{"compound": "cubic AlPt₃", "space_group": "Pm-3m, no. 221", "system": "Bi incorporated on the Al sublattice, 1 of 8 replaced", "method": "PBEsol", "electronic density of states near the Fermi level (within about 0.4 eV) [states/eV per atom]": 0.532}
{"compound": "Mg₂Zn₃Se₄Te", "space_group": "#160", "system": "(112̄0) surface, d_slab = 6.2 Å", "method": "WC", "remark": "doubtful: it includes the strain energy of another functional's geometry", "surface formation energy [J m⁻²]": 0.5}
{"compound": "MnCd₆", "space_group": "#63", "method": "r2SCAN", "magnetic moment [Bohr magnetons per atom]": 0.6}
{"compound": "Ag2Cu2Al", "space_group": "P3m1", "method": "PBEsol", "formation energy from the elements [eV/atom]": 0.0}
{"compound": "CaGaI3", "space_group": "C2/m", "system": "(110) surface, 6.5 Å film", "method": "TASK", "computed min. direct gap [eV]": 4.356}
{"compound": "Mg₄ZnSSe₄", "space_group": "#1", "method": "PBEsol", "strong-absorption edge at α = 10 × 10⁴ cm⁻¹ [eV]": 3.711, "reflectance (589 nm) [%]": 18.96, "RI at 589 nm": 2.542, "Im(ñ) at 589 nm": 0.000, "RI at 193 nm": 2.219, "Im(ñ) at 193 nm": 1.538}
{"compound": "CoPtAl₂", "space_group": "#4", "method": "LDA", "remark": "doubtful: it includes the strain energy of another functional's geometry", "mixing energy relative to PtAl and CoAl in the P213 structure [meV/atom]": 36.67}
{"compound": "In₂B₂₅P₂₇", "space_group": "#44", "system": "short dopant–dopant distance", "method": "DD-PBE0", "computed largest gap near EF [eV]": 0.924, "computed energy gap between occupied and unoccupied states [eV]": 0.924}